Calculated properties

## hydroxylated α-cristobalite SiO$_2$(101) (single silanols, 4.9 OH/nm²), surface O atom (bonded to Si, and to Al of the adsorbate; 0.3 Å below the adsorbate-free surface's top heavy atom) beside the adsorbed product of the step O-AlMe(OiPr)* + O3 → O-AlMe(OCMe2-OOOH)* (earlier: AlMe2(OiPr) monomer binds at O-H and loses Me as CH4), 0.61 nm⁻² coverage
HSE06 ΔSCF on r2SCAN+rVV10 geometries results
remark: its lab check passed, but had no case like this; the product may have lower forms
O 1s XPS peak position on a binding-energy scale zeroed at the adsorbate-free surface's vacuum level and calibrated with one measured line: 536.68 eV
O 1s relative binding energy (substrate line set to zero): -1.27 eV

## hexafluoroacetylacetone (enol) adsorbed on bare α-Al2O3(0001), intact molecule, surface coverage 0.73 nm^-2
rev-vdW-DF2//r2SCAN+rVV10 results
remark: not checked against measurements; at best metastable, as a reacted form is lower in r2SCAN+rVV10; a bond of the surface opens
adsorption energy E$_{ads}$ (negative = exothermic): -1.35 eV

## cassiterite (SnO$_2$), substitutional arsenic impurity at the oxygen site ($\mathrm{As_{O}}$)
r2SCAN with HSE06 band edges results
remark: an unsure finite-size correction; the host's gap may be too narrow; this method missed its lab check
E$_c$ − ε(5+/3+): 0.98 eV

## GaN, substitutional antimony impurity at the nitrogen site ($\mathrm{Sb_{N}}$), total magnetization (μB): 1 for q = +3, 2 for q = +2
HSE06 results
remark: the spin is unsure
ε(3+/2+) − E$_v$: 0.20 eV
E$_c$ − ε(3+/2+): 3.01 eV

## amorphous InGaZnO4 (cooled at 270 K/ps), O atom (neighbours Zn at 1.90 Å (which has 5 O), Zn at 1.95 Å (4 O), Ga at 2.03 Å (6 O), In at 2.14 Å (6 O); 2.55 Å from the defect) at interstitial H (charge -1; as H on metal; nearest metals In at 1.8 Å, Zn at 2.0 Å, Zn at 2.5 Å, Ga at 3.2 Å and Zn at 3.2 Å)
LAK ΔSCF on r2SCAN geometries results
remark: not checked against measurements; a learned potential made the glass; usually not the lowest form at this charge; includes a lasting rearrangement of the glass; without the cell's charged background, about 0.2 eV higher per unit of positive charge
O 1s chemical shift in binding energy, referenced to the average of all O sites in the defect-free film: -0.92 eV

## amorphous In-Ga oxide (In:Ga = 2:1), O atom (bonded to 3 In at 2.05 to 2.15 Å), defect-free, quenched sample 2
r2SCAN with semicore states results
remark: such values missed their lab check; a learned potential made the glass
oxygen-17 quadrupolar coupling C_Q: 4.46 MHz

## dissociation of Si$_3$H$_8$* into SiH$_3$SiHSiH$_3$* and H* on Si-terminated hexagonal MoSi$_2$(10-11)
harmonic transition-state theory on RPBE//rev-vdW-DF2 results
remark: the saddle is mainly another motion than the bond's breaking; the reactant is unbound in this method, so this means little
base-10 logarithm of the forward reaction rate constant in s⁻¹ at 200 °C: 8.5
base-10 logarithm of the forward reaction rate constant in s⁻¹ at 300 °C: 9.1
base-10 logarithm of the forward reaction rate constant in s⁻¹ at 400 °C: 9.6

## OH-terminated amorphous MoO$_3$ (4.1 groups/nm², a model for natively oxidized Mo) relative to OH-terminated amorphous HfO$_2$ (6.7 groups/nm²), initial uptake of MoO2Cl2 after the inhibitor 3-hexyne (100 Pa; a layer with a one-molecule gap in each cell wherever it stays), precursor partial pressure 10 Pa
transition-state theory on HSE06-D3(BJ)//r2SCAN+rVV10 (no better than guessing on published processes) results
remark: r2SCAN+rVV10 missed its lab check on sticking probabilities; first steps on ideal surfaces, not a film's selectivity; one patch of a glass that a learned potential made; the limits are for a further step that takes 1 s or no time; this approach missed its lab check on selectivity; uptake on oxidised Mo is rough
log₁₀ of uptake rate on oxidized Mo over HfO$_2$ (lower limit, 250 °C): -7.9
log₁₀ of uptake rate on oxidized Mo over HfO$_2$ (lower limit, 550 °C): -6.5
upper limit of lg(R_Mo,ox/R_HfO$_2$) at T = 250 °C: -2.8
upper limit of lg(R_Mo,ox/R_HfO$_2$) at T = 550 °C: -3.3

## Hf$_{0.5}$Zr$_{0.5}$O$_2$ in the tetragonal P42/nmc structure with Er replacing 12.5% of the cations, charge-balanced by vacancies on 3.12% of the O sites, zero pressure, one Hf$_{14}$Zr$_{14}$Er$_4$O$_{62}$ SQS
r2SCAN+rVV10 results
V/N$_{cation}$: 33.54 Å3

## β-Si$_3$N$_4$ (P6$_3$/m, No. 176), complex of a substitutional phosphorus impurity at the silicon site and interstitial hydrogen ($\mathrm{P_{Si}}$–$\mathrm{H_{i}}$), charge -1, spin 1/2, about C1 symmetry, nucleus: H with 1 N at 1.02 Å, part of the defect, 2.65 Å from the atom with the most spin
r2SCAN on HSE06 geometries results
remark: this charge is never the stable one
isotropic ¹H HFCC a$_{iso}$: 0.13 MHz
¹H dipolar hyperfine coupling T (A∥ = a$_{iso}$ + 2T): 2.17 MHz
N↑ − N↓ in the atom's Voronoi cell: 0.002 electrons

## bare W(110), HfI4 adsorbed on a full inhibitor layer of acetylacetone (enol) (bound by Hacac → C5H7O2* + ½ H2; 2.7 per nm²), 1.48 nm² cell
rev-vdW-DF2//r2SCAN+rVV10 results
remark: not checked against measurements
ΔE$_{ads}$ for the molecularly adsorbed state (negative = stable): -0.48 eV

## interstitial H at the interfaces of Si$_3$N$_4$ on both polar surfaces of GaN, 0.0 Å into the amorphous Si3N4 from interface 2, the N face, (000-1), of GaN against Si3N4, bonded to 1 N at charge +1, bonded to 1 N at charge -1
TASK results
remark: one site in one model; the defect moves or rebonds away from this site; the H stays a proton, with its electrons on the stack's own atoms; the same calculation in HSE06 missed its lab check
defect effective U parameter centered on charge state 0: -2.56 eV

## HfO$_2$ (Pca2$_1$, No. 29), substitutional nitrogen impurity at the oxygen site ($\mathrm{N_{O}}$), charge +2, spin 1/2, on the O site with 3 Hf at a mean 2.10 Å, about C1 symmetry, nucleus: O with 4 Hf at 2.13 to 2.28 Å, 2.49 Å from the atom with the most spin
r2SCAN on HSE06 geometries results
remark: the electron may be partly the host's own; in a test radical the isotropic part was over 25% off the all-electron value
¹⁷O A$_{iso}$: -6.22 MHz
anisotropic ¹⁷O hyperfine coupling constant b (A∥ = a + 2b): -2.99 MHz

## Si$_{32}$C$_{16}$O$_{48}$H$_{32}$ model of organosilicate glass (SiCOH) in which one bridge in four is CH$_2$, one NO molecule, at the minimum-energy site of one simulation cell, centre 2.94 Å from the closest atom of the guest-free glass, closest contact N···H = 2.64 Å
r2SCAN on r2SCAN+rVV10 geometries results
remark: not checked against measurements; the glass is a bond-switching model; the search can miss sites where the gas takes an electron or reacts
incorporation energy relative to the isolated gas species (negative if bound): -0.14 eV

## first transition structure in the reaction where H$_3$PO$_4$ cleaves the Si–N bond of Si(OH)F$_2$–NHSiH$_3$ (a molecular model of silicon nitride) in water, 3 further explicit waters, etchant at 1 mol/L, associative path; at this point: Si-O forms
ωB97M-V/SMD//B3LYP-D4 results
Wiberg bond index of the Si–N bond to the leaving group: 0.78
charge of the central Si in Knizia's intrinsic atomic orbital scheme: 1.96 e
IAO partial charge of the leaving nitrogen atom: -1.19 e
Wiberg bond order (WBO) of the forming silicon–oxygen bond: 0.19

## Al (Fm-3m, No. 225), (7 7 5) surface, unreconstructed (111) vicinal
LDA on rescaled PBEsol geometries results
remark: not checked against measurements
workfunction: 4.22 eV
observed: Al (Fm-3m): work function = 4.25 eV (clean surface in vacuum)

## Si, complex of substitutional germanium and interstitial carbon ($\mathrm{Ge_{Si}}$–$\mathrm{C_{i}}$), charge -1, spin 1/2, about Cs symmetry, nucleus: Si with 4 Si at 2.36 to 2.43 Å, 5.72 Å from the atom with the most spin
r2SCAN on HSE06 geometries results
N↑ − N↓ in the atom's Voronoi cell: 0.041 electrons

## reaction Ru(cymene)(tmm)* → Ru(CH2C(CH)CH2)(cymene)* + H* on Ru(0001) precovered with 10.1 H per nm², 1.59 nm² cell, cymene: p-cymene, tmm: trimethylenemethane
harmonic transition-state theory on optB88-vdW//rev-vdW-DF2 results
remark: the same calculation in rev-vdW-DF2 missed its lab check on clean surfaces' barriers; the search may have missed a lower arrangement of the layer; any barrier to entering the layer is left out; may be too fast, as any rise to the separated fragments isn't counted
log10(s$_r$) at 300 °C, with s$_r$ the reactive sticking coefficient without blocking by the layer: 0.0

## clean TiN (100) facet, reaction [CH3O]* + Ru(dmbd)(CO)3 → [CH3O]Ru(dmbd)(CO)2* + CO (Ru(dmbd)(CO)3 = tricarbonyl(2,3-dimethylbutadiene)ruthenium) at a full inhibitor layer of trimethoxy(propyl)silane (bound by Si(nPr)(OMe)3 → SiC5H13O2* + CH3O*; 1.7 per nm²), surface cell area 1.78 nm², p = 10 Pa
transition-state theory on optB88-vdW//r2SCAN+rVV10 results
remark: not checked against measurements; its electronic state is in doubt; with estimated vibrations
log10(net TOF / s⁻¹) at 150 °C, without competing reactions: -23.3
log10(net TOF / s⁻¹) at 250 °C, without competing reactions: -19.4
log10(net TOF / s⁻¹) at 350 °C, without competing reactions: -16.7

## gas-phase dissociative ionization e⁻ + Ti(CH2SiMe3)Cl3 → TiCl3 + CH2SiMe3⁺ (rearranged) + 2 e⁻
B2GP-PLYP-D3(BJ)//ωB97X-D3(BJ) results
remark: not checked against measurements
thermodynamic energy threshold E$_{thr}$ at 0 K: 9.04 eV

## gas-phase dissociation SiMe2(CF3)⁻ → SiMe2 + CF3⁻
ωB97M-V//ωB97X-D3(BJ) results
remark: not checked against measurements
energy change on dissociation at 0 K: 2.61 eV

## near-interface oxygen vacancy in the a-Al$_2$O$_3$/ZnO(11-20) stack, 0.5 Å into the amorphous Al2O3 from interface 1, total charge +2, reaction: H in the O vacancy + H on a nearby anion → the vacancy + H2
r2SCAN + harmonic transition-state theory results
remark: one path at one site in one model; only H's modes are counted; no tunnelling; not checked against measurements
deuterium kinetic isotope effect (k$_H$/k$_D$) on the forward rate constant at 125 °C: 3.1
deuterium kinetic isotope effect (k$_H$/k$_D$) on the forward rate constant at 400 °C: 2.1

## c-BP, substitutional arsenic impurity at the boron site ($\mathrm{As_{B}}$), defect charge +1, spin moment 1 μ$_B$, 1×10²⁰ defects per cm³, phonon-electron scattering not included
r2SCAN + T-matrix and Boltzmann transport results
remark: this method missed its lab check on dopants that give free carriers; leaves out scattering by the defect's spin or reorientation
lattice thermal conductivity κ$_L$ at room temperature in the mass-only approximation for defect scattering: 168 W/m-K
lattice thermal conductivity κ$_L$ at room temperature including only the force-constant perturbation of the defect: 201 W/m-K

## 4H-SiC (P6$_3$mc, No. 186), complex of a substitutional sulfur impurity at the carbon site and interstitial hydrogen ($\mathrm{S_{C}}$–$\mathrm{H_{i}}$), 4H polytype, charge +1, Cs symmetry, local vibrational mode: the 2nd highest of 3
r2SCAN results
kinetic energy distribution (KED) fraction for the H atom in the defect: 0.94
angle between the c axis and the displacement of the defect H atom: 90 degrees